DFT results

BiInS3 (space group P21/m), (100) surface, ending in S over InS, from the bulk band edges
functional: HSE06 hybrid DFT
IP: 6.5 eV

C₇H₃NO₄Pb(011) slab (space group P2₁/c), top layer H (out of C₂O₂H₃), then H (out of ONH), C, a half-occupied layer of C, PbO, ON (out of ONH), Pb, C₂O₂H₂ (out of C₂O₂H₃) and OH, from the bulk band edges
functional: r2SCAN+rVV10
IP: 6.2 eV

C₃H₆MnN₄O₄(010) slab (space group Pca2₁), top layer N, then N and N, from the bulk band edges
functional: r2SCAN+rVV10
IP: 6.3 eV

β-ReCl4 (space group P2/c), (001) surface, ending in Cl over Cl and Cl, from the bulk band edges
functional: HSE06 hybrid DFT
IP: 7.6 eV

Hf₃O₁₀Sr₄(100) slab (space group I4/mmm), top layer Hf3O10Sr4, then Hf3O10Sr4, from the bulk band edges
functional: r2SCAN meta-GGA
IP: 4.7 eV

AlGaO₆Te(101) slab (space group P4₂nm), top layer O, then Al, from the bulk band edges
functional: r2SCAN meta-GGA
IP: 7.5 eV

AsMgPSi(010) slab (space group Cc), top layer As, then Mg, from the bulk band edges
functional: HSE06 hybrid DFT
IP: 5.7 eV

ordered Cd₀.₂Zn₀.₈S(11-20) slab (space group P3m1), top layer CdZn₄S₅, then CdZn₄S₅, from the bulk band edges
functional: r2SCAN meta-GGA
IP: 5.9 eV

Cu₂S₃Sr₂(20-1) slab (space group C2/m), top layer Cu, then S, from the bulk band edges
functional: HSE06 hybrid DFT
IP: 4.9 eV

N₂ScY(10-17) slab (space group R-3m), top layer a half-occupied layer of Y, then N, from the bulk band edges
functional: r2SCAN meta-GGA
IP: 2.7 eV

LaPtO3 (space group Pbcm), (100) surface, ending in LaO2 over O, from the bulk band edges
functional: r2SCAN meta-GGA
IP: 4.8 eV

Cd₂MgSe₃(132) slab (space group Imm2), top layer Cd2MgSe3, then Cd2MgSe3, from the bulk band edges
functional: r2SCAN+rVV10
IP: 6.2 eV